Computed values

Compound; Symmetry; System; Theory; Remark; Substitution energy E_sub [eV]
Nb2W2Se5Te3; P1; Te-site Bi (BiTe) (site 3 of 3), site fraction 1/6; SCAN+rVV10; doubtful: it includes the strain energy of another functional's geometry; 1.01
FeRh6Pt; P4/mmm; Fe-site Au (AuFe), site fraction 1/4; r2SCAN meta-GGA; doubtful; 1.03
Cu2TlInS4; I-4; In-site Cd (CdIn), site fraction 1/4; DFT-LDA; doubtful: it includes the strain energy of another functional's geometry; 0.37
CdGePAs; C2; In substituting for Ge, 1 in 10; r2SCAN+D3(BJ)-ATM; -; 0.21